First-principles data

| Crystal | Case | Functional | Remark | Result |
|---|---|---|---|---|
| Cu2O(100) with a bridging OH density of 5.6 nm⁻², as a model of the native oxide on Cu | reaction O-H* + Ru(tmm)(CO)3 → O-Ru(CO)3(tmm·H)* (Ru(tmm)(CO)3 = tricarbonyl(trimethylenemethane)ruthenium) at a full inhibitor layer of 3-hexyne (bound by hexyne + H* → C6H11*; 2.8 per nm²), less one molecule per cell,, supercell area 1.43 nm², p_gas = 10 Pa | transition-state theory on r2SCAN+rVV10 | not checked against measurements; the product can fall back, so it assumes a further step that takes 1 s; with estimated vibrations | log10 of the site-normalised net rate (s⁻¹) at 150 °C, parallel reactions not considered -13.3; log10 of the site-normalised net rate (s⁻¹) at 250 °C, parallel reactions not considered -13.4; log10 of the site-normalised net rate (s⁻¹) at 350 °C, parallel reactions not considered -13.4 |
| β-Si3N4(0001) surface with OH and NH densities of 6.0 and 6.0 nm⁻², respectively | reaction AcOH → OAc* + H* (by O-H scission, opening one of the surface's Si-N bonds; AcOH = acetic acid), supercell area 1.50 nm², p_gas = 10 Pa | transition-state theory on HSE06-D3(BJ)//r2SCAN+rVV10 | r2SCAN+rVV10 missed its lab check on sticking probabilities; a higher saddle may lie on the way; a lower path may exist; the product can fall back, so it assumes a further step that takes 1 s; the slab has a lower form; with estimated vibrations | log10 of the site-normalised net rate (s⁻¹) at 150 °C, parallel reactions not considered -23.2; log10 of the site-normalised net rate (s⁻¹) at 250 °C, parallel reactions not considered -21.5; log10 of the site-normalised net rate (s⁻¹) at 350 °C, parallel reactions not considered -20.3; log10 of the site-normalised net rate (s⁻¹) at 450 °C, parallel reactions not considered -19.4 |
| TiN(111) surface with a full O monolayer at bulk-continuation N sites, one in three O present as O-H | reaction O-H* + HfCl4 → O-HfCl3* + HCl at a full inhibitor layer of trimethoxy(propyl)silane (bound by Si(nPr)(OMe)3 + H* → SiC5H13O2* + CH4O; 1.8 per nm²), supercell area 1.62 nm², p_gas = 10 Pa | transition-state theory on rev-vdW-DF2//r2SCAN+rVV10 | not checked against measurements; an unconfirmed saddle; other bonds change too; the separated products may be too high; with estimated vibrations | log10 of the site-normalised net rate (s⁻¹) at 150 °C, parallel reactions not considered -5.4; log10 of the site-normalised net rate (s⁻¹) at 250 °C, parallel reactions not considered -4.7; log10 of the site-normalised net rate (s⁻¹) at 350 °C, parallel reactions not considered -4.2 |
| clean (111) facet of Pt | reaction Hf(NEtMe)4 → Hf(NEtMe)3* + NEtMe* (Hf(NEtMe)4 = tetrakis(ethylmethylamido)hafnium), supercell area 1.07 nm², p_gas = 10 Pa | transition-state theory on optB88-vdW//r2SCAN+rVV10 | r2SCAN+rVV10 missed its lab check on sticking probabilities; crowded by its periodic images; its electronic state is in doubt; the product can fall back, so it assumes a further step that takes 1 s; the saddle may be that of another motion | log10 of the site-normalised net rate (s⁻¹) at 150 °C, parallel reactions not considered -1.2; log10 of the site-normalised net rate (s⁻¹) at 250 °C, parallel reactions not considered -0.9; log10 of the site-normalised net rate (s⁻¹) at 350 °C, parallel reactions not considered -0.6; log10 of the site-normalised net rate (s⁻¹) at 450 °C, parallel reactions not considered -0.4 |
| clean (0001) facet of Ru | reaction benzotriazole → C6H5N3* (with its ring open), supercell area 1.01 nm², p_gas = 10 Pa | transition-state theory on optB88-vdW//r2SCAN+rVV10 | r2SCAN+rVV10 missed its lab check on sticking probabilities | log10 of the site-normalised net rate (s⁻¹) at 150 °C, parallel reactions not considered 4.4; log10 of the site-normalised net rate (s⁻¹) at 250 °C, parallel reactions not considered 4.3; log10 of the site-normalised net rate (s⁻¹) at 350 °C, parallel reactions not considered 4.3; log10 of the site-normalised net rate (s⁻¹) at 450 °C, parallel reactions not considered 4.3 |
| clean (111) facet of Cu | reaction Hf(OiPr)4 → C12H27HfO4* + H* (by C-H scission; Hf(OiPr)4 = tetraisopropoxohafnium) at a full inhibitor layer of aniline (bound by aniline → C6H6N* + ½ H2; 5.4 per nm²), supercell area 1.48 nm², p_gas = 10 Pa | transition-state theory on optB88-vdW//r2SCAN+rVV10 | not checked against measurements; a higher saddle may lie on the way; a surface atom is drawn up, over an unknown barrier; an unconfirmed saddle; assumes that the H is carried off; the inhibitors move aside, over an unknown barrier; with estimated vibrations | log10 of the site-normalised net rate (s⁻¹) at 150 °C, parallel reactions not considered -19.3; log10 of the site-normalised net rate (s⁻¹) at 250 °C, parallel reactions not considered -16.5; log10 of the site-normalised net rate (s⁻¹) at 350 °C, parallel reactions not considered -14.5 |
| clean (110) facet of Mo | reaction [C5H7O2]* + Mo(C6H6)2 → [C5H7O2]Mo(C6H6)* + C6H6 at a full inhibitor layer of acetylacetone (enol) (bound by Hacac → C5H7O2* + ½ H2; 3.3 per nm²), supercell area 1.54 nm², p_gas = 10 Pa | transition-state theory on optB88-vdW//r2SCAN+rVV10 | not checked against measurements; a structure isn't fully relaxed; from a constrained structure, not a true saddle; the separated products may be too high; the true top may be higher; with estimated vibrations | log10 of the site-normalised net rate (s⁻¹) at 150 °C, parallel reactions not considered -17.3; log10 of the site-normalised net rate (s⁻¹) at 250 °C, parallel reactions not considered -13.4; log10 of the site-normalised net rate (s⁻¹) at 350 °C, parallel reactions not considered -10.8 |
| amorphous HfO2 surface with an OH density of 6.7 nm⁻² | reaction O-[C6H15Si]* + HfCp(NMe2)3 → O-Hf(C5H5)(NMe2)2* + [C6H15Si]NMe2 (HfCp(NMe2)3 = (cyclopentadienyl)tris(dimethylamido)hafnium) at a full inhibitor layer of butyl(dimethylamino)dimethylsilane (bound by SiMe2(nBu)(NMe2) + H* → SiC6H15* + C2H7N; 2.5 per nm²), supercell area 1.19 nm², p_gas = 10 Pa | transition-state theory on rev-vdW-DF2//r2SCAN+rVV10 | not checked against measurements; from a constrained structure, not a true saddle; one patch of a glass that a learned potential made; the final products' energy is unknown; with estimated vibrations | log10 of the site-normalised net rate (s⁻¹) at 150 °C, parallel reactions not considered -53.3; log10 of the site-normalised net rate (s⁻¹) at 250 °C, parallel reactions not considered -44.5; log10 of the site-normalised net rate (s⁻¹) at 350 °C, parallel reactions not considered -38.5 |
| hydroxylated (-111) surface of monoclinic ZrO2, with 4.5 bridging OH groups per nm² | reaction O-H* + Hf(NMe2)4 → O-Hf(NMe2)3* + HNMe2 (Hf(NMe2)4 = tetrakis(dimethylamido)hafnium) at a full inhibitor layer of trimethoxy(propyl)silane (bound by Si(nPr)(OMe)3 + H* → SiC5H13O2* + CH4O; 2.3 per nm²), less one molecule per cell,, supercell area 1.33 nm², p_gas = 10 Pa | transition-state theory on HSE06-D3(BJ)//r2SCAN+rVV10 | not checked against measurements; with estimated vibrations | log10 of the site-normalised net rate (s⁻¹) at 150 °C, parallel reactions not considered 4.1; log10 of the site-normalised net rate (s⁻¹) at 250 °C, parallel reactions not considered 4.1; log10 of the site-normalised net rate (s⁻¹) at 350 °C, parallel reactions not considered 4.0 |
| amorphous Ta2O5 surface with an OH density of 4.7 nm⁻² | reaction Hf(NMe2)4 → HfC8H24N4(H2)* (in which the surface's O-H bond parts, with what it took from the surface in brackets; Hf(NMe2)4 = tetrakis(dimethylamido)hafnium) at a full inhibitor layer of bis(dimethylamino)dimethylsilane (bound by SiMe2(NMe2)2 + H* → SiC4H12N* + C2H7N; 3.1 per nm²), less one molecule per cell,, supercell area 1.27 nm², p_gas = 10 Pa | transition-state theory on optB88-vdW//r2SCAN+rVV10 | not checked against measurements; a lower path may exist; from a constrained structure, not a true saddle; one patch of a glass that a learned potential made; the slab has a lower form; with estimated vibrations | log10 of the site-normalised net rate (s⁻¹) at 150 °C, parallel reactions not considered -5.7; log10 of the site-normalised net rate (s⁻¹) at 250 °C, parallel reactions not considered -5.9; log10 of the site-normalised net rate (s⁻¹) at 350 °C, parallel reactions not considered -6.6 |
| amorphous SiO2 surface with an OH density of 4.1 nm⁻² | reaction [C5H13O2Si]* + Mo(cht)(CO)3 → [C5H13O2Si]Mo(cht)(CO)2* + CO (Mo(cht)(CO)3 = tricarbonyl(cycloheptatriene)molybdenum) at a full inhibitor layer of trimethoxy(propyl)silane (bound by Si(nPr)(OMe)3 + H* → SiC5H13O2* + CH4O; 2.8 per nm²), less one molecule per cell,, supercell area 1.45 nm², p_gas = 10 Pa | transition-state theory on rev-vdW-DF2//r2SCAN+rVV10 | not checked against measurements; from a constrained structure, not a true saddle; one patch of a glass that a learned potential made; the constraint may raise the top; the slab has a lower form; with estimated vibrations | log10 of the site-normalised net rate (s⁻¹) at 150 °C, parallel reactions not considered -17.3; log10 of the site-normalised net rate (s⁻¹) at 250 °C, parallel reactions not considered -14.3; log10 of the site-normalised net rate (s⁻¹) at 350 °C, parallel reactions not considered -12.2 |
| clean (110) facet of W | reaction SiH2(NEt2)2 → SiH(NEt2)2* + H* (SiH2(NEt2)2 = bis(diethylamino)silane) at a full inhibitor layer of aniline (bound by aniline → C6H6N* + ½ H2; 2.0 per nm²), less one molecule per cell,, supercell area 1.48 nm², p_gas = 10 Pa | transition-state theory on rev-vdW-DF2//r2SCAN+rVV10 | not checked against measurements; assumes that the H is carried off; with estimated vibrations | log10 of the site-normalised net rate (s⁻¹) at 150 °C, parallel reactions not considered 4.3; log10 of the site-normalised net rate (s⁻¹) at 250 °C, parallel reactions not considered 4.2; log10 of the site-normalised net rate (s⁻¹) at 350 °C, parallel reactions not considered 4.2 |
| amorphous Al2O3 with 7.2 OH per nm² | reaction [C4H12NSi]* + Mo(cht)(CO)3 → [C4H12NSi]Mo(cht)(CO)2* + CO (Mo(cht)(CO)3 = tricarbonyl(cycloheptatriene)molybdenum) at a full inhibitor layer of bis(dimethylamino)dimethylsilane (bound by SiMe2(NMe2)2 + H* → SiC4H12N* + C2H7N; 1.8 per nm²), 1.11 nm² cell, gas at 10 Pa | transition-state theory on optB88-vdW//r2SCAN+rVV10 | not checked against measurements; a spectator ligand has slipped on or left its metal; an unconfirmed saddle; one patch of a glass that a learned potential made; the slab has a lower form; with estimated vibrations | log10 of the site-normalised net rate (s⁻¹) at 150 °C, parallel reactions not considered -14.3; log10 of the site-normalised net rate (s⁻¹) at 250 °C, parallel reactions not considered -12.0; log10 of the site-normalised net rate (s⁻¹) at 350 °C, parallel reactions not considered -10.4 |
| clean C54-TiSi2(001) surface | reaction MoCl5 → MoCl4* + Cl* at a full inhibitor layer of aniline (bound by aniline → C6H6N* + H*; 4.5 per nm²), less one molecule per cell,, supercell area 1.57 nm², p_gas = 10 Pa | transition-state theory on r2SCAN+rVV10 | not checked against measurements; from a constrained structure, not a true saddle; the inhibitors move aside, over an unknown barrier; the product can fall back, so it assumes a further step that takes 1 s; the slab has a lower form; with estimated vibrations | log10 of the site-normalised net rate (s⁻¹) at 250 °C, parallel reactions not considered 3.6; log10 of the site-normalised net rate (s⁻¹) at 400 °C, parallel reactions not considered 3.2; log10 of the site-normalised net rate (s⁻¹) at 550 °C, parallel reactions not considered 1.5 |
| (110) face of silicon in which every outermost atom carries one hydrogen atom | reaction Si-H* + SnCl4 → Si-SnCl3* + HCl, supercell area 1.25 nm², p_gas = 10 Pa | transition-state theory on rev-vdW-DF2//r2SCAN+rVV10 | this method missed its lab check on sticking probabilities; with estimated vibrations | log10 of the site-normalised net rate (s⁻¹) at 150 °C, parallel reactions not considered -16.5; log10 of the site-normalised net rate (s⁻¹) at 250 °C, parallel reactions not considered -13.4; log10 of the site-normalised net rate (s⁻¹) at 350 °C, parallel reactions not considered -11.2; log10 of the site-normalised net rate (s⁻¹) at 450 °C, parallel reactions not considered -9.6 |